{"compound": "orthorhombic zirconium germanate (ZrGeO4)", "space_group": "Cmmm", "system": "(001) biaxial strain, ε = +1.5%", "method": "DFT-r2SCAN", "computed band gap [eV]": 1.9}
{"compound": "SrAgNiZn", "space_group": "R3m", "method": "MS2", "remark": "doubtful: it includes the strain energy of another functional's geometry", "formation energy [eV per atom]": 0.0}
{"compound": "tetragonal Al5P2AsN2", "space_group": "I-4m2", "system": "at 1.5 GPa", "method": "DFT-PBEsol", "remark": "without LO-TO splitting", "highest zone-center phonon frequency [cm⁻¹]": 618}
{"compound": "LiCuAl2Te4", "space_group": "I-4", "method": "DD-RSH-CAM", "computed band gap [eV]": 2.9}
{"compound": "monoclinic Y2SiS", "space_group": "C2/m", "method": "DFT-PBEsol", "density of states within about 0.4 eV of the Fermi level [states/eV per atom]": 0.253, "highest zone-centre vibration of the computed cell [cm⁻¹]": 315.8}
{"compound": "monoclinic ordered Cs0.5Rb0.5KAuSb", "space_group": "Pm", "system": "(001) biaxial strain, ε = -0.5%", "method": "DFT-r2SCAN", "static dielectric constant": 12}
{"compound": "CsHgInI6", "space_group": "P312", "method": "DFT-PBEsol", "remark": "without LO-TO splitting", "highest zone-center phonon frequency [cm⁻¹]": 144}
{"compound": "cubic LaYInAl", "space_group": "F-43m", "method": "rev-vdW-DF2", "elastic constant C44 [GPa]": 47.20, "Poisson's ratio (Hill average)": 0.300}
{"compound": "trigonal ordered In0.5Ga0.25Al0.25P", "space_group": "P3m1", "method": "GFN1-xTB (tight binding)", "remark": "without LO-TO splitting", "highest zone-center phonon frequency [cm⁻¹]": 381}
{"compound": "hexagonal V4GaGeC2", "space_group": "P-6m2", "method": "rSCAN", "density of states within about 0.2 eV of the Fermi level [states/eV per atom]": 0.501}
{"compound": "monoclinic SrCaZnTeO6", "space_group": "Cm", "method": "HLE16", "mean electronic relative permittivity": 3.611, "long-wavelength refractive index (mean over directions)": 1.900}
{"compound": "tetragonal Ca2AlNbO6", "space_group": "I4/m", "system": "in the unit cell of Sr2AlNbO6", "method": "DFT-r2SCAN", "lowest optical phonon at the zone centre (negative if imaginary) [cm⁻¹]": -102.6}
{"compound": "rhombohedral SrRuPb2O6", "space_group": "R-3", "method": "BLYP", "net magnetic moment [μB per atom]": 0.2}
{"compound": "hexagonal AuAg3", "space_group": "P6_3/mmc", "method": "LAK", "density of states within about 0.2 eV of the Fermi level [states/eV per atom]": 0.267}
{"compound": "monoclinic ordered MgZn2Sb0.5As1.5", "space_group": "Cm", "method": "DFT-PBEsol", "density [g/cm³]": 5.507, "mean distance to the nearest neighbour [Å]": 2.573, "lattice constant a [Å]": 15.31, "lattice constant b [Å]": 4.089, "lattice constant c [Å]": 7.120, "β of the conventional cell [°]": 117.3}
{"compound": "trigonal ordered Sc0.5In0.5N", "space_group": "P3m1", "system": "uniaxial strain ε = -4.5% along [1-100]", "method": "AM05", "computed band gap [eV]": 1.3}